In6As5N in P31m / PET-OMat-S+D3(BJ) (machine-learned potential) / elastic constant C44 20.98 GPa / Poisson's ratio (Hill average) 0.314 / Vickers hardness (empirical estimate) 3.839 GPa / longitudinal speed of sound in a polycrystal 4.036 km/s / transverse speed of sound in a polycrystal 2.102 km/s / elastic Debye temperature 236.7 K
InSc6N7 in #166 / SevenNet-0 (machine-learned potential) / elastic constant C44 83.54 GPa / Poisson's ratio (Hill average) 0.276 / longitudinal speed of sound in a polycrystal 7.776 km/s / transverse speed of sound in a polycrystal 4.325 km/s / elastic Debye temperature 632.3 K
Bi2Mg2Sr in #164, constrained to the CaMg2Bi2 lattice / SevenNet-l3i5 (machine-learned potential) / elastic constant C44 18.05 GPa / Poisson's ratio (Hill average) 0.352 / longitudinal speed of sound in a polycrystal 3.324 km/s / transverse speed of sound in a polycrystal 1.588 km/s / elastic Debye temperature 169.6 K
2H-gallium antimonide / PET-OMat-S (machine-learned potential) / elastic constant C44 23.91 GPa / Poisson's ratio (Hill average) 0.240 / Vickers hardness (empirical estimate) 4.144 GPa / longitudinal speed of sound in a polycrystal 3.891 km/s / transverse speed of sound in a polycrystal 2.277 km/s / elastic Debye temperature 241.8 K [experiment: GaSb (F-43m): longitudinal speed of sound = 4.26 km/s (298 K), transverse speed of sound = 2.52 km/s, Debye temperature = 266 K; GaSb (sphalerite, F-43m): Poisson's ratio = 0.3, Knoop hardness = 4.48 GPa (varies by 0.27 GPa with indenter orientation)]
PbHfO3 in Pm-3m, on the lattice of PbTiO3 / DFT-PBEsol / elastic constant C44 81.34 GPa / Poisson's ratio (Hill average) 0.326 / longitudinal speed of sound in a polycrystal 6.410 km/s / transverse speed of sound in a polycrystal 3.261 km/s / elastic Debye temperature 474.4 K
Sr3O2S in P-3m1 / MACE-MPA-0 (machine-learned potential) / elastic constant C44 42.41 GPa / Poisson's ratio (Hill average) 0.253 / longitudinal speed of sound in a polycrystal 5.163 km/s / transverse speed of sound in a polycrystal 2.970 km/s / elastic Debye temperature 357.6 K
lithium bismuthate in #148 / SevenNet-0 (machine-learned potential) / elastic constant C44 5.78 GPa / Poisson's ratio (Hill average) 0.385
VNiCa2O6 in #123 / SevenNet-0 (machine-learned potential) / elastic constant C44 59.26 GPa
AlIn5P6 in #156 / GFN1-xTB (tight binding) / elastic constant C44 20.75 GPa / Poisson's ratio (Hill average) 0.329 / Vickers hardness (empirical estimate) 3.952 GPa / longitudinal speed of sound in a polycrystal 4.922 km/s / transverse speed of sound in a polycrystal 2.485 km/s / elastic Debye temperature 281.1 K
Zn5S4Se in #160 / Stillinger-Weber (force field) / elastic constant C44 25.33 GPa
CsCl-type RhAl / DFT-PBEsol / elastic constant C44 120.3 GPa / Poisson's ratio (Hill average) 0.297 / longitudinal speed of sound in a polycrystal 6.497 km/s / transverse speed of sound in a polycrystal 3.490 km/s / elastic Debye temperature 491.8 K
TaSi7C8 in R3m / PET-MAD-S 1.6 (machine-learned potential) / elastic constant C44 120.9 GPa
Sn2CGe in #115 / MACE-MPA-0 (machine-learned potential) / elastic constant C44 34.02 GPa / Poisson's ratio (Hill average) 0.346 / Vickers hardness (empirical estimate) 4.029 GPa / longitudinal speed of sound in a polycrystal 4.339 km/s / transverse speed of sound in a polycrystal 2.107 km/s / elastic Debye temperature 250.6 K
In3As2P in #156 / PET-MAD-S 1.6+D3(BJ) (machine-learned potential) / elastic constant C44 22.03 GPa / Poisson's ratio (Hill average) 0.316 / Vickers hardness (empirical estimate) 3.836 GPa / longitudinal speed of sound in a polycrystal 4.197 km/s / transverse speed of sound in a polycrystal 2.176 km/s / elastic Debye temperature 241.4 K
Ni5Sr in #191 / PET-OMat-S (machine-learned potential) / elastic constant C44 64.71 GPa / Poisson's ratio (Hill average) 0.291 / longitudinal speed of sound in a polycrystal 5.061 km/s / transverse speed of sound in a polycrystal 2.748 km/s / elastic Debye temperature 375.4 K
SnBi2ZnO6 in #146 / SevenNet-0 (machine-learned potential) / elastic constant C44 27.48 GPa / Poisson's ratio (Hill average) 0.354 / longitudinal speed of sound in a polycrystal 3.804 km/s / transverse speed of sound in a polycrystal 1.806 km/s / elastic Debye temperature 251.0 K